| Compound | System | Method | Remark | Result |
|---|---|---|---|---|
| the reaction Si2H6* → 2 SiH3* on Mo(110) precovered with 8.0 O per nm² | 1.12 nm² cell | harmonic transition-state theory on rev-vdW-DF2 | this method missed its lab check on clean surfaces' barriers; the layer rearranges into a higher form than its reference, and a lower one may exist | log10(s_r) at 300 °C, with s_r the reactive sticking coefficient without blocking by the layer 0.0 |
| N2H4* → 2 NH2* on NH-precovered Ru(0001) (5.9 NH/nm²) | 1.02 nm² cell | harmonic transition-state theory on rev-vdW-DF2 | this method missed its lab check on clean surfaces' barriers; any barrier to entering the layer is left out | log10(s_r) at 300 °C, with s_r the reactive sticking coefficient without blocking by the layer 0.0 |
| elementary step Rh(CH2CHCH2)3* → Rh(CH2CHCH2)2(CH2CHCH)* + H* on NH-covered Rh(111) with 3.8 preadsorbed NH per nm² | 1.57 nm² cell | harmonic transition-state theory on optB88-vdW//rev-vdW-DF2 | the same calculation in rev-vdW-DF2 missed its lab check on clean surfaces' barriers; any barrier to entering the layer is left out; may be too fast, as any rise to the separated fragments isn't counted | log10(s_r) at 300 °C, with s_r the reactive sticking coefficient without blocking by the layer -1.8 |
| reaction AlH2(acac)* → AlH(acac)* + H* on Al-terminated θ-CuAl2(001) | acac: acetylacetonate | harmonic transition-state theory on r²SCAN+rVV10//rev-vdW-DF2 | the same calculation in rev-vdW-DF2 missed its lab check on barriers | base-10 logarithm of the reactive sticking coefficient at 300 °C 0.0 |
| reaction HI* → H* + I* on Al/Ni-terminated NiAl(110) precovered with 10.7 O per nm² | 0.94 nm² cell | harmonic transition-state theory on optB88-vdW//rev-vdW-DF2 | the same calculation in rev-vdW-DF2 missed its lab check on clean surfaces' barriers; the surface itself rearranges; any barrier to entering the layer is left out; the saddle is mainly another motion than the bond's breaking | log10(s_r) at 300 °C, with s_r the reactive sticking coefficient without blocking by the layer -0.5 |
| bond scission in MoF6* giving MoF5* + F* on Si-terminated tetragonal MoSi2(112) after adsorption of an additional 16.9 Si atoms nm⁻² | 1.24 nm² cell | harmonic transition-state theory on optB88-vdW//rev-vdW-DF2 | the same calculation in rev-vdW-DF2 missed its lab check on clean surfaces' barriers; the layer has a lower arrangement that the search missed; the surface itself rearranges; counts from the reactant's rearranged layer; only an estimate, as no saddle converged; further bonds break past the saddle | base-10 logarithm of the reactive sticking coefficient at 300 °C 0.0 |
| elementary step N2H4* → NH2NH* + H* on NH-covered Ir(111) with 3.9 preadsorbed NH per nm² | 1.03 nm² cell | harmonic transition-state theory on r²SCAN+rVV10//rev-vdW-DF2 | the same calculation in rev-vdW-DF2 missed its lab check on clean surfaces' barriers; the layer has a lower arrangement that the search missed; the search may have missed a lower arrangement of the layer; any barrier to entering the layer is left out | log10(s_r) at 300 °C, with s_r the reactive sticking coefficient without blocking by the layer 0.0 |